r2SCAN+U run on tungsten(VI) oxide (P2₁/c) finished: crystallographic density D_x = 7.27 g/cc, energy relative to competing phases = -57 meV atom⁻¹; vs expt.: WO3 (triclinic, P-1): density 7.16 g/cm³
r2SCAN+rVV10 run on TlNbO2F2 (Pc) finished: crystallographic density D_x = 6.67 g/cc, energy relative to competing phases = -6 meV atom⁻¹, E_coh = 5.51 eV per atom
r2SCAN run on lead metaniobate (C2/c) finished: crystallographic density D_x = 6.83 g/cc, energy relative to competing phases = -16 meV atom⁻¹, E_coh = 6.24 eV per atom; vs expt.: PbNb2O6 (phase not stated): density 6.6 g/cm³ (298 K)
r2SCAN run on Na2TaNbO4 (P-6m2) finished: crystallographic density D_x = 7.35 g/cc, energy relative to competing phases = 8 meV atom⁻¹, E_coh = 5.93 eV per atom